Relaxed structures from a DFT study of vanadium on Ti's site in free-standing monolayer TiS3

They can include metastable forms and reference structures, such as a clean host or a free molecule. Learned potentials proposed many of the starting structures, and made any amorphous part.

A slab (S144Ti47V, charge -1, net moment 2 μB), relaxed in rev-vdW-DF2:
192
Lattice="20.3789 0 0 0 19.9702 0 0 0 22" pbc="T T F"
S 0.001 1.464 8.145
S 0.001 18.491 8.143
S 3.403 1.458 8.165
S 6.796 1.459 8.177
S 10.191 1.457 8.183
S 13.585 1.459 8.177
S 16.979 1.458 8.164
S 0.001 3.523 8.166
S 3.402 3.516 8.163
S 6.798 3.517 8.179
S 10.19 3.515 8.183
S 13.583 3.517 8.179
S 16.979 3.517 8.163
S 0.001 6.455 8.171
S 3.396 6.451 8.177
S 6.793 6.453 8.175
S 10.19 6.452 8.175
S 13.588 6.453 8.174
S 16.986 6.452 8.176
S 0.001 8.512 8.18
S 3.395 8.509 8.176
S 6.793 8.51 8.176
S 10.19 8.51 8.176
S 13.588 8.511 8.176
S 16.986 8.509 8.176
S 0.001 11.442 8.181
S 3.395 11.446 8.177
S 6.793 11.445 8.176
S 10.19 11.446 8.176
S 13.588 11.446 8.176
S 16.986 11.447 8.176
S 0.001 13.5 8.17
S 3.396 13.504 8.176
S 6.793 13.503 8.174
S 10.19 13.504 8.175
S 13.588 13.503 8.174
S 16.985 13.504 8.176
S 0.002 16.431 8.166
S 3.402 16.438 8.164
S 6.798 16.439 8.179
S 10.191 16.441 8.183
S 13.583 16.439 8.179
S 16.979 16.439 8.163
S 3.402 18.497 8.164
S 6.796 18.497 8.177
S 10.19 18.499 8.184
S 13.584 18.497 8.177
S 16.978 18.497 8.164
Ti 1.699 2.482 9.656
Ti 5.096 2.487 9.675
Ti 8.492 2.486 9.685
Ti 11.889 2.486 9.685
Ti 15.286 2.488 9.675
Ti 18.683 2.482 9.655
Ti 1.698 7.48 9.68
Ti 5.095 7.481 9.678
Ti 8.492 7.481 9.678
Ti 11.889 7.481 9.678
Ti 15.286 7.481 9.678
Ti 18.683 7.48 9.679
Ti 1.698 12.475 9.679
Ti 5.095 12.475 9.678
Ti 8.492 12.475 9.678
Ti 11.889 12.475 9.678
Ti 15.286 12.475 9.678
Ti 18.683 12.476 9.679
Ti 1.699 17.474 9.655
Ti 5.096 17.468 9.675
Ti 8.492 17.47 9.685
Ti 11.889 17.47 9.685
Ti 15.285 17.468 9.675
Ti 18.682 17.474 9.655
S 1.684 19.963 10.545
S 18.698 19.963 10.545
S 1.692 4.974 10.57
S 5.093 4.983 10.57
S 8.492 4.983 10.573
S 11.889 4.983 10.573
S 15.288 4.983 10.569
S 18.689 4.974 10.57
S 1.698 9.978 10.574
S 5.094 9.978 10.572
S 8.492 9.978 10.571
S 11.889 9.978 10.571
S 15.287 9.978 10.572
S 18.683 9.978 10.574
S 1.692 14.981 10.57
S 5.093 14.973 10.57
S 8.492 14.973 10.573
S 11.889 14.973 10.573
S 15.287 14.973 10.569
S 18.689 14.981 10.57
S 5.094 19.963 10.568
S 8.49 19.963 10.584
S 11.892 19.963 10.584
S 15.288 19.963 10.568
S 0.001 2.443 11.437
S 3.385 2.486 11.442
S 16.996 2.486 11.441
S 0.001 17.512 11.437
S 3.386 17.47 11.441
S 16.996 17.47 11.441
S 6.787 2.487 11.457
S 10.19 2.488 11.461
S 13.594 2.487 11.456
S 0.001 7.477 11.457
S 3.396 7.478 11.455
S 6.793 7.48 11.455
S 10.19 7.481 11.455
S 13.588 7.48 11.454
S 16.985 7.478 11.454
S 0.001 12.479 11.457
S 3.396 12.477 11.454
S 6.793 12.476 11.454
S 10.191 12.475 11.455
S 13.588 12.476 11.454
S 16.985 12.478 11.454
S 6.787 17.469 11.457
S 10.191 17.468 11.461
S 13.594 17.469 11.456
Ti 0.001 4.98 12.349
Ti 3.396 4.98 12.344
Ti 6.793 4.984 12.348
Ti 13.588 4.984 12.347
Ti 16.985 4.98 12.343
Ti 3.398 9.978 12.349
Ti 6.794 9.978 12.348
Ti 10.191 9.978 12.348
Ti 13.587 9.978 12.348
Ti 16.983 9.978 12.349
Ti 0.001 14.976 12.349
Ti 3.396 14.976 12.343
Ti 6.793 14.972 12.348
Ti 13.588 14.972 12.347
Ti 16.985 14.976 12.343
V 0.001 19.962 12.287
Ti 3.355 19.963 12.321
Ti 17.026 19.963 12.32
Ti 10.19 4.985 12.35
Ti 0.001 9.978 12.351
Ti 10.191 14.971 12.35
Ti 6.772 19.963 12.353
Ti 10.19 19.963 12.358
Ti 13.608 19.963 12.352
S 1.634 1.01 13.801
S 5.054 1.02 13.845
S 15.327 1.021 13.844
S 18.748 1.01 13.801
S 5.096 3.953 13.849
S 15.285 3.954 13.849
S 1.698 6.009 13.846
S 5.091 6.011 13.848
S 15.29 6.011 13.847
S 18.682 6.009 13.847
S 1.698 13.946 13.846
S 5.09 13.944 13.847
S 15.29 13.945 13.847
S 18.682 13.946 13.845
S 15.285 16.002 13.849
S 1.634 18.945 13.802
S 5.054 18.935 13.845
S 15.327 18.936 13.844
S 18.747 18.944 13.8
S 8.48 1.021 13.857
S 11.901 1.021 13.856
S 1.701 3.952 13.855
S 8.492 3.957 13.853
S 11.889 3.957 13.852
S 18.679 3.952 13.855
S 8.49 6.014 13.851
S 11.891 6.014 13.851
S 1.699 8.949 13.853
S 5.096 8.949 13.851
S 8.492 8.949 13.851
S 11.889 8.949 13.851
S 15.285 8.949 13.851
S 18.681 8.948 13.852
S 1.7 11.006 13.853
S 5.096 11.006 13.852
S 8.493 11.007 13.851
S 11.889 11.007 13.851
S 15.285 11.007 13.851
S 18.681 11.006 13.854
S 8.49 13.942 13.851
S 11.891 13.942 13.851
S 1.702 16.003 13.855
S 5.096 16.002 13.85
S 8.492 15.999 13.852
S 11.89 15.999 13.852
S 18.68 16.003 13.856
S 8.479 18.935 13.857
S 11.902 18.935 13.856
